Simulation summary

Q: What does an index that was given by hand give for MgAl2Te4 (I-4) (gap: HSE06, wavelength: 248, period: 100, width: 30, height: 150) (remark: with an index that was given by hand)?
A: The pass-axis transmittance of the wire grid at 248 nm is 41 %, the film n at 248 nm is 2.79 and the 248 nm k value of the film is 1.60.

Q: What does an index that was given by hand give for rhombohedral C2N2Sc3Ta (No. 166) (gap: HSE06, wavelength: 248, period: 100, width: 30, height: 150) (remark: with an index that was given by hand)?
A: The pass-axis transmittance of the wire grid at 248 nm is 41 %, the film n at 248 nm is 2.79 and the 248 nm k value of the film is 1.60.

Q: What does Meep, on r²SCAN with the gap of HSE06 give for Sr5Ca4MgTe10 (R-3m)?
A: The pass-axis transmittance of the wire grid at 248 nm is 41 %.